First-principles data

crystal & space group & system & theory & remark & result \\
\hline
Ti4AuAsN2 (11-20) & P-6m2 & thickness t = 4.6 Å & PBEsol & - & density of states N(E) averaged over approximately EF ± 0.2 eV 0.674 states/eV per atom \\
ZrNiBi & Cmcm & - & LDA & - & density of states N(E) averaged over approximately EF ± 0.2 eV 0.606 states/eV per atom \\
CaMg5Y4 & P4/mmm & - & LDA & - & density of states N(E) averaged over approximately EF ± 0.2 eV 1.134 states/eV per atom \\
TiNb (110) & I4/mmm & thickness t = 11.4 Å & HSE06 & - & density of states N(E) averaged over approximately EF ± 0.2 eV 1.075 states/eV per atom \\
Sc2ZrCo3 (110) & P4/mmm & thickness t = 8.8 Å & HSEsol & - & density of states N(E) averaged over approximately EF ± 0.2 eV 0.441 states/eV per atom; spin polarization near EF 12.68 %; largest single-site spin moment (m_max) 1.675 μ_B \\
W5Ag & - & film, in (010) orientation,, around 14 Å thick, {100} surface in the parent cubic setting, substitutional Ta on the outermost W sites & PBEsol & - & density of states N(E) averaged over approximately EF ± 0.2 eV 1.166 states/eV per atom \\
Sc4FeGa3 (110) & P4/mmm & thickness t = 4.5 Å & r²SCAN+rVV10 & - & density of states N(E) averaged over approximately EF ± 0.2 eV 0.672 states/eV per atom \\
Mg3ScNi4 (110) & P4/mmm & thickness t = 8.7 Å & r²SCAN+rVV10 & - & density of states N(E) averaged over approximately EF ± 0.2 eV 0.459 states/eV per atom \\
In5N2P2Sb (100) & I-4m2 & thickness t = 5.9 Å & HSE06 & - & density of states N(E) averaged over approximately EF ± 0.2 eV 0.103 states/eV per atom \\
Mg2RhSi (10-10) & P63/mmc & thickness t = 3.6 Å & r2SCAN & doubtful & density of states N(E) averaged over approximately EF ± 0.2 eV 0.319 states/eV per atom \\
Cu4Al3 & R3m & (11-20) surface, 6.8 Å film & HISS & - & density of states N(E) averaged over approximately EF ± 0.2 eV 0.217 states/eV per atom \\
Rb2WBr6 & Fm-3m & - & PBEsol & - & density of states N(E) averaged over approximately EF ± 0.2 eV 1.092 states/eV per atom \\
fcc Pt & - & - & PBEsol & - & density of states N(E) averaged over approximately EF ± 0.2 eV 1.804 states/eV per atom; average Fermi velocity 4.254 10⁵ m/s \\
Ta8Cr (110) & I4/mmm & thickness t = 20.6 Å & r²SCAN+rVV10 & - & density of states N(E) averaged over approximately EF ± 0.2 eV 1.208 states/eV per atom \\
MnNi2Zn (110) & Fm-3m & thickness t = 8.0 Å & PBEsol & - & density of states N(E) averaged over approximately EF ± 0.2 eV 0.563 states/eV per atom; largest single-site spin moment (m_max) 3.634 μ_B \\
TiAu4 & I4/m & (100) surface, 12.9 Å film & MS-B86bl & - & density of states N(E) averaged over approximately EF ± 0.2 eV 0.513 states/eV per atom \\
ThCd2 (11-20) & P6/mmm & thickness t = 7.5 Å & r²SCAN+D3(BJ)-ATM & doubtful & density of states N(E) averaged over approximately EF ± 0.2 eV 0.999 states/eV per atom \\
WRh3 & Pm-3m & - & r²SCAN+SOC & - & density of states N(E) averaged over approximately EF ± 0.2 eV 0.693 states/eV per atom; average Fermi velocity 3.868 10⁵ m/s \\
Ag7Cu (100) & Cmmm & thickness t = 7.8 Å & r2SCAN & - & density of states N(E) averaged over approximately EF ± 0.2 eV 0.254 states/eV per atom \\
ScRhCuAl (110) & F-43m & thickness t = 13.1 Å & r2SCAN & - & density of states N(E) averaged over approximately EF ± 0.2 eV 0.561 states/eV per atom \\
SrRh2Bi2 & P21/m & (010) surface, 7.1 Å film & MS0 & - & density of states N(E) averaged over approximately EF ± 0.2 eV 0.653 states/eV per atom \\
Ti2TaFe (110) & P4/mmm & thickness t = 10.5 Å & PBEsol & - & density of states N(E) averaged over approximately EF ± 0.2 eV 0.967 states/eV per atom \\
HfCu2Al & P63/mmc & - & BEEF-vdW & - & density of states N(E) averaged over approximately EF ± 0.2 eV 0.336 states/eV per atom \\
ScHfIr2 & P4/mmm & (110) surface, 6.6 Å film & PBEsol & - & density of states N(E) averaged over approximately EF ± 0.2 eV 0.617 states/eV per atom \\
Ba4Zn2In & R-3m & - & r2SCAN & - & density of states N(E) averaged over approximately EF ± 0.2 eV 0.851 states/eV per atom \\
TaSiP & - & film, in (100) orientation,, thickness: approx. 8 Å, indexing: ordered cell, substitution: Nb for outermost Ta & LDA & - & density of states N(E) averaged over approximately EF ± 0.2 eV 0.441 states/eV per atom \\
ZrNiGe (001) & Pnma & thickness t = 10.9 Å & LDA & - & density of states N(E) averaged over approximately EF ± 0.2 eV 0.678 states/eV per atom \\
Au2Zn3 (100) & Fdd2 & thickness t = 6.9 Å & SG4 & - & density of states N(E) averaged over approximately EF ± 0.2 eV 0.245 states/eV per atom \\
Mo2Ru4CuAl (11-20) & R-3m & thickness t = 8.5 Å & HSE06 & - & density of states N(E) averaged over approximately EF ± 0.2 eV 0.449 states/eV per atom \\
WRhNi6 (100) & I4/mmm & thickness t = 7.3 Å & LDA & - & density of states N(E) averaged over approximately EF ± 0.2 eV 1.184 states/eV per atom; spin polarization near EF -1.07 %; largest single-site spin moment (m_max) 0.009 μ_B \\
Nb2TiMoC4 (100) & I-4m2 & thickness t = 11.0 Å & SOGGA & - & density of states N(E) averaged over approximately EF ± 0.2 eV 0.425 states/eV per atom \\
Ba2PdGe & - & film, in (11-20) orientation,, thickness: approx. 9 Å, indexing: ordered cell, substitution: Au for outermost Pd & PBEsol & - & density of states N(E) averaged over approximately EF ± 0.2 eV 0.659 states/eV per atom \\